Calculated properties

## nickel monosilicide (NiSi) (Pnma, No. 62), unsupported (100) film with a thickness of 0.77 nm, made, conduction along [010] at 300 K, partitioned by atomic-sphere projection weights, slab of 12 atomic layers cleaved to leave Si 0.87 Å above the underlying Ni plane on each face, ordered array of 5.4 O adatoms per nm² on the upper face
r2SCAN results
proportion of the total ballistic conductance G_bal in atomic plane 6 from the top (a plane of nickel): 11.7 %
proportion of the total ballistic conductance G_bal in atomic plane 7 from the top (a plane of nickel): 10.9 %
proportion of the total ballistic conductance G_bal in atomic plane 8 from the top (a plane of silicon): 3.2 %
proportion of the total ballistic conductance G_bal in atomic plane 9 from the top (a plane of silicon): 2.7 %
proportion of the total ballistic conductance G_bal in atomic plane 10 from the top (a plane of nickel): 13.2 %
proportion of the total ballistic conductance G_bal in atomic plane 11 from the top (a plane of nickel): 15.6 %

## elemental ruthenium (Ru) (P63/mmc, No. 194), unsupported (10-10) film with a thickness of 0.7 nm, made, 6-layer slab, Ru-terminated on both sides with an as-cut outer interlayer spacing of 0.78 Å, ordered N adlayer on the top surface at 8.7 atoms/nm², transport along [1-210] at 300 K, projected onto atomic spheres
r2SCAN results
remark: magnetic here, unlike the bulk, perhaps spuriously; functionals differ widely on its moments
ballistic conductance projected onto layer 6 from the top, normalized to the total: 18.5 %

## metallic rhodium (Rh) (Fm-3m, No. 225), unsupported (111) film with a thickness of 1.76 nm, made, thickness: 8 atomic layers, top-side adsorbate: ordered O at 8 atoms/nm², temperature: 300 K, transport direction: [10-1], partitioning: atomic-sphere projection
r2SCAN results
remark: magnetic here, unlike the bulk, perhaps spuriously; functionals differ widely on its moments
ballistic conductance projected onto layer 6 from the top, normalized to the total: 11.4 %
ballistic conductance projected onto layer 7 from the top, normalized to the total: 13.3 %
ballistic conductance projected onto layer 8 from the top, normalized to the total: 13.8 %

## molybdenum (Mo) (Im-3m, No. 229), unsupported (110) film with a thickness of 2.9 nm, made, thickness: 13 atomic layers, top-side adsorbate: ordered N at 7.1 atoms/nm², temperature: 300 K, transport direction: [1-1-1], partitioning: atomic-sphere projection
r2SCAN results
relative contribution of adsorbed nitrogen to the ballistic conductance: 0.7 %
ballistic conductance projected onto layer 1 from the top, normalized to the total: 9.1 %
ballistic conductance projected onto layer 2 from the top, normalized to the total: 6.0 %
ballistic conductance projected onto layer 3 from the top, normalized to the total: 6.1 %
ballistic conductance projected onto layer 4 from the top, normalized to the total: 6.8 %
ballistic conductance projected onto layer 5 from the top, normalized to the total: 7.2 %

## nickel monoaluminide (NiAl) (Pm-3m, No. 221), unsupported (100) film with a thickness of 0.72 nm, made, 5-atomic-layer slab, Al termination on both surfaces, ordered O overlayer adsorbed on the upper one at a coverage of 6.1 atoms/nm², 300 K, current ∥ [010], atomic-sphere projection
r2SCAN results
relative contribution of adsorbed oxygen to the ballistic conductance: 4.8 %
proportion of the total ballistic conductance G_bal in atomic plane 1 from the top (a plane of aluminum): 4.3 %
proportion of the total ballistic conductance G_bal in atomic plane 2 from the top (a plane of nickel): 38.4 %
proportion of the total ballistic conductance G_bal in atomic plane 3 from the top (a plane of aluminum): 3.5 %
proportion of the total ballistic conductance G_bal in atomic plane 4 from the top (a plane of nickel): 41.8 %
proportion of the total ballistic conductance G_bal in atomic plane 5 from the top (a plane of aluminum): 7.1 %

## RuAl (Pm-3m), free-standing 1.81 nm thick (111) film, 21 atomic layers, both faces Al-terminated, 300 K, current along [10-1], by projection on atomic spheres
r2SCAN results
proportion of the total ballistic conductance G_bal in atomic plane 1 from the top (a plane of aluminum): 1.1 %
proportion of the total ballistic conductance G_bal in atomic plane 2 from the top (a plane of ruthenium): 11.4 %
proportion of the total ballistic conductance G_bal in atomic plane 3 from the top (a plane of aluminum): 0.4 %
proportion of the total ballistic conductance G_bal in atomic plane 4 from the top (a plane of ruthenium): 8.3 %
proportion of the total ballistic conductance G_bal in atomic plane 5 from the top (a plane of aluminum): 0.3 %
proportion of the total ballistic conductance G_bal in atomic plane 6 from the top (a plane of ruthenium): 8.6 %

## Al (Fm-3m), free-standing 1.15 nm thick (111) film, 5 atomic layers, with 7.3 N atoms/nm² adsorbed in an ordered layer on the top face, 300 K, current along [10-1], by projection on atomic spheres
r2SCAN results
relative contribution of adsorbed nitrogen to the ballistic conductance: 7.5 %
ballistic conductance projected onto layer 1 from the top, normalized to the total: 12.4 %
ballistic conductance projected onto layer 2 from the top, normalized to the total: 18.7 %
ballistic conductance projected onto layer 3 from the top, normalized to the total: 19.0 %
ballistic conductance projected onto layer 4 from the top, normalized to the total: 21.5 %
ballistic conductance projected onto layer 5 from the top, normalized to the total: 21.0 %

## copper (Cu) (Fm-3m, No. 225), unsupported (111) film with a thickness of 1.86 nm, made, thickness: 9 atomic layers, top-side adsorbate: ordered O at 9 atoms/nm², temperature: 300 K, transport direction: [10-1], partitioning: atomic-sphere projection
r2SCAN results
remark: magnetic here, unlike the bulk, perhaps spuriously; functionals differ widely on its moments
relative contribution of adsorbed oxygen to the ballistic conductance: 3.9 %
ballistic conductance projected onto layer 1 from the top, normalized to the total: 9.1 %
ballistic conductance projected onto layer 2 from the top, normalized to the total: 9.7 %
ballistic conductance projected onto layer 3 from the top, normalized to the total: 10.9 %
ballistic conductance projected onto layer 4 from the top, normalized to the total: 11.1 %
ballistic conductance projected onto layer 5 from the top, normalized to the total: 11.0 %